Computed values

We ran optB86b-vdW on monoclinic MgPb2SnTe3S in #6 (remark: doubtful: it includes the strain energy of another functional's geometry) and found that its E_mix (ref. MgPb2SnTe4 and MgPb2SnS4, both P2/m) is 26.85 meV atom⁻¹.
We ran LDA on monoclinic MgPb2SnTe2S2 in #10 (remark: doubtful: the cell and its end members may not have kept one structure) and found that its E_mix (ref. MgPb2SnTe4 and MgPb2SnS4, both P2/m) is 94.97 meV atom⁻¹.